Simulation summary

At the LAK + Landauer transport level, Ti at the Σ3 (111)[1-10] STGB in bcc W (substitutional at W site, 5.75 solute atoms/nm²) (remark: the same calculation in r2SCAN missed its lab check on pure metals' clean boundaries; the solute hardly binds there; the solute's site lies off the boundary plane; the functionals differ widely on the added resistance; may not be converged) shows a solute-induced increase in specific grain boundary resistance of 0.14 fΩ m², an AR of 1.81 fΩ m², an average reflection probability R of 57.2 % and an area-normalized Landauer conductance of 0.3158 ×10¹⁵ S/m².
According to r²SCAN + Landauer transport, Mg at the Σ3(111)[1-10] coherent twin boundary in fcc Ir (substitutional at Ir site, 5.21 solute atoms/nm²) (remark: this method missed its lab check on pure metals' clean boundaries; may not be converged) has a solute-induced increase in specific grain boundary resistance of 0.593 fΩ m², an AR of 0.691 fΩ m², an average reflection probability R of 56.7 % and an area-normalized Landauer conductance of 0.8210 ×10¹⁵ S/m².